Calculated properties

amorphous gallium zinc oxide with an atomic Ga:Zn ratio of 1:1, O atom (bonded to 1 Ga and 2 Zn; 3.50 Å from the defect) at an O vacancy (charge +2; the missing O was bonded to 1 Ga and 3 Zn; nearest metals Ga at 2.1 Å, Zn at 2.2 Å, Zn at 2.2 Å, Zn at 2.2 Å and Ga at 3.0 Å) by LAK on r2SCAN geometries (remark: such values missed their lab check; a learned potential made the glass; includes a lasting rearrangement of the glass; the sign means little, as η is near 1) => ¹⁷O QCC (C_Q) 5.18 MHz
alpha-quartz silicon(IV) oxide, $\mathrm{Au_{Si}}$ center, charge +1, spin 1, about C1 symmetry, nucleus: O with 1 Si at 1.65 Å and 1 Au at 1.87 Å, 1.87 Å from the atom with the most spin, the lower in isotropic coupling's size of 2 such by HSE06 => p-orbital spin population in the atom's PAW sphere 0.283 electrons
interstitial H in a non-crystalline In-Ga-Zn mixed oxide (In:Ga:Zn = 2:3:1 by moles of metal), charge -1, with H bonded to In at 1.80 Å, Zn at 1.85 Å, and 2.54 Å from the nearest O by r²SCAN (remark: a learned potential made the glass; this method's wavenumbers just missed their lab check) => harmonic ν$_{max}$ of H 1475 cm⁻¹, Bader charge of H -0.45 e
thermal ALD of CoSi$_2$ on Si-terminated CoSi$_2$(111) using CoCl$_2$(TMEDA) followed by SiH$_3$N(CH$_3$)$_2$, doses: 10 Pa for 2 s then 100 Pa for 10 s, with 5 s purges, tmeda: tetramethylethylenediamine by a mean-field microkinetic model on rev-vdW-DF2 (worse than guessing on published processes) (remark: this model missed its lab check; growth from the precursor alone may be false; the precursor already loosens a ligand as it lands; the model has no sink for the precursor's carbon, so any that stays limits growth; some by-products' volatility is assumed; saturation is unsure, as dense layers rebuild the surface; the precursor may go on decomposing, so the real window may end far lower; the film may be impure; a dose's limit may be the assumed depth at some temperatures; near this end, the cycles swing, perhaps falsely, and their mean is taken) => lowest deposition temperature within the ALD window, scanned from 50 to 400 °C 200 °C
aqueous wet-etch step in which water, with help from H$_2$SO$_4$, breaks the Si-O bond of the low-k OSG model Si(CH$_3$)$_3$-OSiH$_3$, 3 further explicit waters, etchant at 1 mol/L, its parts already together, an alternative to the lowest path found, direct path with no adduct by r2SCAN-D4/SMD//B3LYP-D4 (remark: this method missed its lab check) => ΔG‡(25 °C, largest rise from reactants or any earlier minimum) 99.3 kJ mol⁻¹
diamond cubic elemental silicon, ($\mathrm{B_{Si}}$ + $\mathrm{Fe_{i}}$) complex, charge 0, C3v symmetry, local vibrational mode: the 2nd highest of 2 found about its light atoms, 2-fold degenerate by HSE06 at r2SCAN's lattice (remark: further local modes may be missing) => harmonic frequency calculated in the 64-atom host supercell with one k-point 562 cm⁻¹
the reaction NbHCp2* → NbCp2* + H* on Si-terminated NbSi2(10-12) by rev-vdW-DF2 (remark: this method missed its lab check; the surface itself rearranges; the barrier may be far too high, as the path may not begin at the reactant's lowest pose) => transition-state energy relative to the adsorbed reactant 0.90 eV
reactant-side complex (gas-phase protolysis, IrF$_6$ + HI → IrF$_5$I + HF), quartet by PW6B95-D3(BJ)//ωB97X-D3(BJ) (remark: not checked against measurements; strong spin-orbit coupling is left out) => relative enthalpy ΔH at 298 K (isolated reactants taken as zero) -7.8 kJ mol⁻¹
bare AlN(10-10), band of the C-H stretch of CH3 bonded to Al and Si (one mode per cell) at the reacting site after the step SiMe3(NMe2) → SiMe3* + NMe2*, 0.9 nm² cell by rev-vdW-DF2 (remark: not checked against measurements; the product may have lower forms) => absolute IR intensity A per cell (E-field perpendicular to the surface) 0.6 km/mol
missing O atom near the interface of Al$_2$O$_3$ with 4H-SiC(0001), 2.2 Å into the amorphous Al2O3 from interface 2, the C face, (000-1), of 4H-SiC against Al2O3, at a site bonded to 3 Al by HSE06 (remark: one site in one model) => net spin moment, q = +2 0.00 μ_B, shortest Al-Al distance across the vacancy in charge state +2 3.22 Å
InGaZnO$_4$ in the amorphous state, Zn atom (neighbours O at 2.00, 2.02, 2.03 and 2.44 Å; H at 1.59 Å; nearest metal Zn at 2.85 Å; 1.59 Å from the defect) at interstitial H (charge -1; as H on metal; nearest metals Zn at 1.6 Å, In at 2.1 Å, Zn at 2.8 Å, In at 3.0 Å and Ga at 3.3 Å) by HSE06 on r2SCAN geometries (remark: such values missed their lab check; a learned potential made the glass; usually not the lowest form at this charge) => ⁶⁷Zn quadrupole coupling C_Q (eQV_zz/h) -23.1 MHz, η$_Q$ 0.49
pair of neutral S and Lu atoms in vacuum, lowest electronic state found, relative to the separate atoms by scalar-relativistic PBE0 (remark: not checked against measurements) => interaction energy at a separation of 0.6 Å 856.4 eV, interaction energy at a separation of 0.7 Å 501.2 eV, interaction energy at a separation of 0.8 Å 309.5 eV, interaction energy at a separation of 0.9 Å 193.7 eV, interaction energy at a separation of 1 Å 121.4 eV, interaction energy at a separation of 1.1 Å 77.04 eV